| Compound | Symmetry | System | expt. | Functional | Remark | Result |
|---|---|---|---|---|---|---|
| MoSi2-type Al₂Fe | - | (100) slab, 4.5 Å film | - | DFT (PBEsol) | doubtful | WF 4.3 eV |
| C54-titanium disilicide | - | (001) slab, 4.2 Å film | TiSi2 (Fddd): work function 3.95 eV | DFT (PBE) | - | WF 4.0 eV |
| BiTe₃Y | R3m | 2D form, 1 layer | - | PBE+D3(BJ) | doubtful | electron affinity 4.8 eV |
| Al₄N₅Y | C2/m | (100) slab, 17.4 Å film | - | DFT (PBEsol) | - | IP 5.1 eV |
| Fe₅Ni | Cmmm | - | - | MACE-MPA-0 (machine-learned potential) | - | shear modulus (VRH average) 80.09 GPa; Hill-averaged Young's modulus 209.4 GPa; VRH Poisson's ratio 0.307; polycrystalline longitudinal elastic wave velocity v_l 6.022 km/s; transverse acoustic velocity v_T in polycrystalline form 3.179 km/s; elastic Debye temperature θ_D 464.7 K |
| zinc-blende AlAs | F-43m | (110) surface, 10.1 Å film | - | r2SCAN meta-GGA | doubtful: it includes the strain energy of another functional's geometry | surface energy 0.9 J m-2 |
| CuIr | P4/mmm | neutral vacancy on the Ir sublattice (V_Ir), 32-atom cell | - | r2SCAN meta-GGA | - | electronic DOS in a window of about ±0.4 eV centered on the Fermi energy 1.262 states/eV per atom |
| antimony(III) phosphate (SbPO₄) | - | 2D form | - | DFT (PBEsol) | doubtful | harmonic mean of the directional hole effective masses 1.354 m_e |
| SnGeSSe | Pmc21 | (110) surface, 8.8 Å film | - | DFT (PBEsol) | - | surface energy 0.3 J m-2 |
| N₆Nb₅Ta | P-62m | - | - | DFT (PBE) | - | electronic DOS in a window of about ±0.4 eV centered on the Fermi energy 0.115 states/eV per atom; shear modulus (VRH average) 218.9 GPa; Hill-averaged Young's modulus 533.8 GPa; elastic constant C11 578.6 GPa; elastic constant C12 201.5 GPa; elastic constant C13 133.1 GPa |
| As₄Ga₃In₂P | R3m | (11-20) slab, 8.2 Å film | - | r²SCAN+D3(BJ) | - | IP 5.3 eV |
| Heusler GaLiPd₂ | - | neutral vacancy on the Pd sublattice (V_Pd), 32-atom cell, from the pure elements | - | AM05 | doubtful: it includes the strain energy of another functional's geometry | formation energy E_f 1.5 eV |
| Al₂Bi₂Cl₈Cu₂S₃ | P6₃/m | Pb substitutional on Bi (Pb_Bi), 1 in 4 | - | PBE+D3 | doubtful | total spin moment per cell 0.100 Bohr magnetons; highest spin magnetic moment among all atomic sites 0.025 Bohr magnetons |
| Al₃As₄Ga | P-3m1 | (11-20) slab, 5.6 Å film | - | DFT (PBEsol) | - | ⟨d_NN⟩ 2.450 Å; slab thickness d between the centres of the outermost atoms 4.518 Å; shortest interatomic distance 2.418 Å |
| Li2AgGe | R-3m | (0001) surface, 14.4 Å film | - | rev-vdW-DF2 | doubtful: it includes the strain energy of another functional's geometry | surface energy 0.7 J m-2 |
| GePdPt₃Si₃ | Pm | neutral vacancy on the Pt sublattice (V_Pt) (next to 1 Ge, 2 Pd, 2 Pt and 5 Si), 32-atom cell | - | r2SCAN meta-GGA | - | electronic DOS in a window of about ±0.4 eV centered on the Fermi energy 0.252 states/eV per atom |
| aluminum monoselenide (AlSe) | C2/m | - | - | PBEsol+D3(BJ) | doubtful: it includes the strain energy of another functional's geometry | E_f -0.5 eV atom⁻¹ |
| AgLi₂Sn | Fm-3m | (110) slab, 9.2 Å film | - | optB88-vdW | doubtful: it includes the strain energy of another functional's geometry | surface energy 0.7 J m-2 |
| HfTe2 | P-3m1 | neutral Te vacancy, 27-atom cell | - | PBE+D3(BJ) | - | average outward breathing displacement of the defect's nearest neighbours 0.293 Å; max. displacement of host atoms 0.298 Å |
| GaInSe₂ | P-3m1 | 2D form, 1 layer | - | PBE+D3(BJ) | - | energy of cleavage 0.3 J m-2 |
| GeSi₃ | P1 | P substitutional on Ge (P_Ge) (site 1 of 3), 1 in 6 | - | DFT (PBEsol) | - | lattice parameter a 3.872 Å; b-axis lattice constant 6.713 Å; unit-cell edge length c 10.20 Å; average bond length at the dopant site (4 nearest neighbors) 2.352 Å; volumetric strain based on volume per atom -1.486 % |
| aluminum trichloride (AlCl₃) | C2/m | 2D form, 2 layers | - | r²SCAN+D3(BJ) | - | ⟨d_NN⟩ 2.318 Å; distance between the outermost atomic planes 8.477 Å |
| Al₃Ru₂ | - | (001) slab, about 7 Å thick, with Cu for the outermost Al | - | PW91 | - | electronic DOS in a window of about ±0.2 eV centered on the Fermi energy 1.081 states/eV per atom |
| B20 manganese monosilicide | - | (001) slab, 9.0 Å film | - | DFT (PBE) | - | ⟨d_NN⟩ 2.333 Å; slab thickness d between the centres of the outermost atoms 7.626 Å; shortest interatomic distance 2.293 Å |
| tetragonal SrSnO3 | I4/mcm | - | - | DFT (PBEsol) | - | E_f -2.3 eV atom⁻¹ |
| magnesium metavanadate (MgV₂O₆) | C2/m | neutral vacancy on the vanadium sublattice (v_V), 27-atom cell | - | DFT (PBE) | - | average outward breathing displacement of the defect's nearest neighbours -0.023 Å; max. displacement of host atoms 1.047 Å |
| S₂Sb₄Se₃Te | Cm | - | - | PBEsol+D3 | - | Sb₄Se₃Te₃–Sb₄Se₃S₃ mixing energy (P-1 endmembers as reference) -15.41 meV per atom |
| orthorhombic barium titanium oxide | - | Zr substitutional on Ti (Zr_Ti), under +0.5% of biaxial strain in the (001) plane, 1 in 6 | undoped BaTiO3 (tetragonal, P4mm): band gap 3.2 eV (approximate) | DFT (PBE) | - | calculated max. energy gap near E_F 2.373 eV; calculated electronic gap between occupied and empty levels 2.373 eV |
| Al₂As₄Ga₃P | Cm | - | - | r2SCAN meta-GGA | doubtful: it includes the strain energy of another functional's geometry | E_f -0.5 eV atom⁻¹ |
| copper monoselenide (CuSe) | F-43m | (110) slab, 7.6 Å film | - | PBE+D4 | - | WF 5.7 eV |
| GePd₂Si | P2₁/m | - | - | DFT (PBE) | doubtful: it includes the strain energy of another functional's geometry | E_f -0.4 eV atom⁻¹ |
| C | R-3m | neutral C vacancy (site 2 of 2), 36-atom cell | - | r2SCAN meta-GGA | - | highest spin magnetic moment among all atomic sites 0.239 Bohr magnetons |